Simulation summary

Q: What does r2SCAN+rVV10 give for Ni(111) + 19.2 H/nm² (adsorbed on the bare surface) (0.62 nm² cell)?
A: The number of broken back bonds per cell is 0.0.

Task: estimate the r2SCAN+rVV10 result for Mo(100) + 15.2 F/nm² (adsorbed on the bare surface) (0.79 nm² cell) (remark: r2SCAN+rVV10's magnetism here may be an artefact).
Answer: number of broken back bonds per cell 0.0

Task: estimate the r2SCAN+rVV10 result for Al(110) + 13.3 S/nm² (adsorbed on the bare surface) (0.90 nm² cell) (remark: a rebuilt layer, which a real surface needn't reach).
Answer: number of broken back bonds per cell 42

Task: estimate the r2SCAN+rVV10 result for initially bare MgO(100), after adsorbing 0.7 HBr per nm² (1.41 nm² cell).
Answer: number of broken back bonds per cell 0.0

Task: estimate the r2SCAN+rVV10 result for initially bare Pt(111), after adsorbing 11.2 H per nm² (0.80 nm² cell) (remark: r2SCAN+rVV10's magnetism here may be an artefact).
Answer: number of broken back bonds per cell 0.0

Task: estimate the r2SCAN+rVV10 result for the initially bare amorphous InGaZnO4 surface after substitution of 2 Cl for each of 7.7 O atoms per nm² (1.16 nm² cell) (remark: a rebuilt layer, which a real surface needn't reach; one patch of a glass that a learned potential made).
Answer: number of broken back bonds per cell 3

Task: estimate the r2SCAN+rVV10 result for restructured clean m-HfO2(001) after substituting 2 Br for each of 0.9 O atoms per nm² (1.05 nm² cell).
Answer: number of broken back bonds per cell 0.0

Q: What does r2SCAN+rVV10 give for the initially clean, siloxane-terminated α-quartz SiO2(0001) surface after adsorption of 0.7 HF molecules per nm² (1.44 nm² cell) (remark: a rebuilt layer, which a real surface needn't reach)?
A: The number of broken back bonds per cell is 1.

Task: estimate the r2SCAN+rVV10 result for the initially bare β-Si3N4(10-10) surface at an adsorbed Cl coverage of 4.5 nm⁻² (1.32 nm² cell) (remark: a rebuilt layer, which a real surface needn't reach).
Answer: number of broken back bonds per cell 3

Q: What does r2SCAN+rVV10 give for pristine AlN(10-10) after adsorption of 4.3 HBr/nm² (0.93 nm² cell)?
A: The number of broken back bonds per cell is 0.0.

Task: estimate the r2SCAN+rVV10 result for Cu(110) + 2.8 S/nm² (adsorbed on the bare surface) (0.72 nm² cell).
Answer: number of broken back bonds per cell 0.0

Task: estimate the r2SCAN+rVV10 result for F-containing a-Al2O3 after O → 2 F exchange at 5.4 O/nm² (rearranged structure) (1.11 nm² cell) (remark: a rebuilt layer, which a real surface needn't reach; one patch of a glass that a learned potential made).
Answer: number of broken back bonds per cell 2

Task: estimate the r2SCAN+rVV10 result for HBr-adsorbed Si(100) (θ = 3.4 HBr/nm², clean starting surface: p(2×2), buckled dimers) (1.18 nm² cell).
Answer: number of broken back bonds per cell 0.0

Task: estimate the r2SCAN+rVV10 result for fluorinated monoclinic ZrO2(001), with 7.5 bridging F per nm², after adsorbing 5.6 HF per nm² (1.07 nm² cell) (remark: a rebuilt layer, which a real surface needn't reach).
Answer: number of broken back bonds per cell 2

Q: What does r2SCAN+rVV10 give for fluorinated wurtzite ZnO(0001) (5.6 bridging F/nm²) after substitution of 3.7 O/nm² by 2 F each (1.08 nm² cell) (remark: the polar slab has an unscreened field)?
A: The number of broken back bonds per cell is 0.0.

Q: What does r2SCAN+rVV10 give for the previously adsorbate-free (110) face of rutile-structure SnO2 loaded with 7.0 HCl per square nanometer (1.29 nm² cell) (remark: a rebuilt layer, which a real surface needn't reach; sensitive to the slab's thickness)?
A: The number of broken back bonds per cell is 2.

Task: estimate the r2SCAN+rVV10 result for initially bare NiSi(010), in the setting Pnma, whose b is the shortest axis, after adsorbing 21.3 H per nm² (1.13 nm² cell) (remark: a rebuilt layer, which a real surface needn't reach; the starting surface has a lower form).
Answer: number of broken back bonds per cell 10

Task: estimate the r2SCAN+rVV10 result for Cl-covered cubic TaN(100) at a coverage of 2.6 Cl atoms/nm², starting from the clean surface (0.77 nm² cell) (remark: the starting surface has a lower form).
Answer: number of broken back bonds per cell 0.0

Task: estimate the r2SCAN+rVV10 result for Si0.5Ge0.5(100), with OH on each dimer's Si and H on its Ge, on alternate sides of the row, after replacing 0.8 OH per nm² by F (1.23 nm² cell) (remark: one random arrangement of the alloy).
Answer: number of broken back bonds per cell 0.0

Q: What does r2SCAN+rVV10 give for initially clean anatase TiO2(101) after substitution of 2.6 O atoms per nm², each by 2 F (1.16 nm² cell)?
A: The number of broken back bonds per cell is 0.0.

Task: estimate the r2SCAN+rVV10 result for W(110) + 3.5 H/nm² (adsorbed on the bare surface) (0.85 nm² cell).
Answer: number of broken back bonds per cell 0.0

Task: estimate the r2SCAN+rVV10 result for Cl-covered TiN(100) at a coverage of 11.2 Cl atoms/nm², starting from the clean surface (0.71 nm² cell) (remark: a rebuilt layer, which a real surface needn't reach).
Answer: number of broken back bonds per cell 5

Task: estimate the r2SCAN+rVV10 result for hydroxylated bixbyite In2O3(111), with 3.4 bridging OH per nm², after replacing 0.6 OH per nm² by Br (1.78 nm² cell).
Answer: number of broken back bonds per cell 0.0

Q: What does r2SCAN+rVV10 give for Ru(0001) + 4.0 Cl/nm² (adsorbed on the bare surface) (0.76 nm² cell)?
A: The number of broken back bonds per cell is 0.0.